Calculated properties

- orthorhombic La3Si (lanthanum silicide) (Pnma, No. 62), (011) facet: r2SCAN meta-GGA E_surf 0.80 J/m^2
- orthorhombic BiSc3Te2 (bismuth scandium telluride) (Cmcm, No. 63), (100) facet: DFT (PBEsol) E_surf 0.83 J/m^2
- hexagonal Sr-Zn-Sn compound Sr2ZnSn3(10-14) surface (P63/mmc, No. 194): r2SCAN meta-GGA E_surf 0.66 J/m^2
- Zr3RuO (Cmcm), (010) surface: DFT-LDA E_surf 1.68 J/m^2
- DyFe2SiC (Cmcm), (111) surface: r2SCAN meta-GGA E_surf 2.13 J/m^2
- tetragonal Fe-Co-Al compound Fe3CoAl4(312) surface (I4/mmm, No. 139): r2SCAN meta-GGA E_surf 2.23 J/m^2
- CsTeF5 (Pnma), (100) surface: r2SCAN+rVV10 E_surf 0.19 J/m^2
- Zr6N (P-31m), (2-1-12) surface: r2SCAN meta-GGA E_surf 1.93 J/m^2
- tetragonal YNiRh2B (yttrium nickel rhodium boride) (P4/mmm, No. 123), (221) facet, NSP calculation: r2SCAN meta-GGA E_surf 2.30 J/m^2
- triclinic Ga27As26N(012) surface (P1, No. 1): r2SCAN meta-GGA E_surf 0.91 J/m^2
- monoclinic Ni5B2 (nickel boride) (C2/c, No. 15), (30-1) facet, NSP calculation: DFT (PBEsol) E_surf 2.82 J/m^2
- hexagonal YNi6Si4 (yttrium nickel silicide) (P-6m2, No. 187), (30-31) facet, NSP calculation: r2SCAN meta-GGA E_surf 1.87 J/m^2